Computed values

Task: estimate the HSE06 result for an yttrium-on-aluminum substitution adjacent to a zirconium-on-aluminum substitution in aluminum nitride (AlN) (charge -1, spin 1, about Cs symmetry, nucleus: Al with 4 N at 1.80 to 1.92 Å, 3.23 Å from the atom with the most spin, mean of 2 alike) (remark: sensitive to the k-mesh; the isotropic part lacks core polarization).
Answer: principal ²⁷Al hyperfine value (smallest in size) 8.14 MHz, principal ²⁷Al hyperfine value (middle in size) 9.03 MHz and principal ²⁷Al hyperfine value (largest in size) 10.4 MHz